{"compound": "filled skutterudite Fe4SrSb12", "system": "ruthenium substitutional on iron (Ru_Fe), with 25% ruthenium", "method": "GGA-PBE", "cell length a [angstrom]": 9.273, "⟨d_NN⟩ (dopant site, 6-fold coordination) [angstrom]": 2.638, "ΔV/V (per-atom volumes) [%]": 1.821}
{"compound": "Ga3In2PAs4", "space_group": "I-4m2", "system": "selenium substitutional on arsenic (Se_As) (next to 2 Ga and 2 In), with 12.5% selenium", "method": "GGA-PBEsol", "cell length a [angstrom]": 4.115, "unit-cell parameter c [angstrom]": 29.19, "⟨d_NN⟩ (dopant site, 4-fold coordination) [angstrom]": 2.637, "ΔV/V (per-atom volumes) [%]": 1.785}
{"compound": "CuPt-type Ga2AsSb", "method": "GGA-PBEsol", "cell length a [angstrom]": 4.166, "unit-cell parameter c [angstrom]": 20.43, "density ρ [g/cm³]": 5.452, "average nearest-neighbor distance [angstrom]": 2.503, "shortest nearest-neighbor distance [angstrom]": 2.450}
{"compound": "InScY2N4", "space_group": "C2/m", "system": "magnesium substitutional on indium (Mg_In), 1 in every 4 substituted", "method": "GGA-PBEsol", "cell length a [angstrom]": 10.89, "lattice constant b [angstrom]": 3.338, "unit-cell parameter c [angstrom]": 5.802, "⟨d_NN⟩ (dopant site, 6-fold coordination) [angstrom]": 2.354, "ΔV/V (per-atom volumes) [%]": -0.659}
{"compound": "GaLaBaO4", "space_group": "P2_12_12_1", "system": "aluminum substitutional on gallium (Al_Ga), 1 in every 4 substituted", "method": "GGA-PBE", "cell length a [angstrom]": 5.945, "lattice constant b [angstrom]": 7.344, "unit-cell parameter c [angstrom]": 10.05, "⟨d_NN⟩ (dopant site, 4-fold coordination) [angstrom]": 1.792, "ΔV/V (per-atom volumes) [%]": -0.771}
{"compound": "zeta′-SnAu5", "system": "indium substitutional on tin (In_Sn), 1 in every 4 substituted", "method": "r²SCAN", "cell length a [angstrom]": 5.089, "unit-cell parameter c [angstrom]": 14.73, "⟨d_NN⟩ (dopant site, 12-fold coordination) [angstrom]": 2.952, "ΔV/V (per-atom volumes) [%]": -0.316}
{"compound": "NiBrI", "space_group": "R3m", "method": "PBE+D3(BJ)", "cell length a [angstrom]": 3.784, "unit-cell parameter c [angstrom]": 18.27}
{"compound": "rock salt CdO", "system": "fluorine substitutional on oxygen (F_O), 1 in every 16 substituted", "method": "GGA-PBE", "cell length a [angstrom]": 4.804, "⟨d_NN⟩ (dopant site, 6-fold coordination) [angstrom]": 2.487, "ΔV/V (per-atom volumes) [%]": 1.324}
{"compound": "cinnabar-type HgTe", "method": "GGA-PBE", "cell length a [angstrom]": 4.754, "unit-cell parameter c [angstrom]": 10.43}
{"compound": "Bi2Sb2S3Se3", "space_group": "Cm", "method": "r2SCAN+D3(BJ)", "cell length a [angstrom]": 6.955, "lattice constant b [angstrom]": 4.013, "unit-cell parameter c [angstrom]": 19.14, "density ρ [g/cm³]": 6.227, "average nearest-neighbor distance [angstrom]": 2.804, "mean separation ⟨d⟩ between selenium and its 3 closest neighbors [angstrom]": 2.798}
{"compound": "M'-YTaO4", "space_group": "P2/c", "system": "Cl substituting for O (4-fold site), 1 in 16", "method": "GGA-PBE", "cell length a [angstrom]": 5.138, "lattice constant b [angstrom]": 6.014, "unit-cell parameter c [angstrom]": 5.380, "avg. dopant–NN distance [angstrom]": 2.569, "ΔV/V (per-atom volumes) [%]": 9.583}
{"compound": "TaNbS2Te2", "space_group": "P-6m2", "system": "Br substituting for Te, 12.5% Br", "method": "PBE+D3(BJ)", "cell length a [angstrom]": 3.387, "unit-cell parameter c [angstrom]": 13.09, "⟨d_NN⟩ (dopant site, 3-fold coordination) [angstrom]": 2.646, "ΔV/V (per-atom volumes) [%]": 0.367}
{"compound": "Sn2WMoS8", "space_group": "Pmm2", "system": "Al substituting for Sn (site 1 of 2), 1 in 4", "method": "rVV10", "cell length a [angstrom]": 3.394, "lattice constant b [angstrom]": 12.00, "unit-cell parameter c [angstrom]": 6.341, "⟨d_NN⟩ (dopant site, 6-fold coordination) [angstrom]": 2.550, "ΔV/V (per-atom volumes) [%]": -0.965}
{"compound": "InAlMg2", "space_group": "P2/m", "method": "GGA-PBEsol", "cell length a [angstrom]": 5.142, "lattice constant b [angstrom]": 3.201, "unit-cell parameter c [angstrom]": 5.497}
{"compound": "Y2O2Te", "space_group": "I4/mmm", "system": "lead substitutional on yttrium (Pb_Y), with 25% lead", "method": "r²SCAN", "cell length a [angstrom]": 3.945, "unit-cell parameter c [angstrom]": 13.34, "⟨d_NN⟩ (dopant site, 4-fold coordination) [angstrom]": 2.410, "ΔV/V (per-atom volumes) [%]": 8.142}
{"compound": "Mo3WS8", "space_group": "P-6m2", "system": "antimony substitutional on tungsten (Sb_W), 1 in every 4 substituted", "method": "PBE+D3(BJ)", "cell length a [angstrom]": 3.186, "unit-cell parameter c [angstrom]": 24.03, "⟨d_NN⟩ (dopant site, 6-fold coordination) [angstrom]": 2.522, "ΔV/V (per-atom volumes) [%]": 1.733}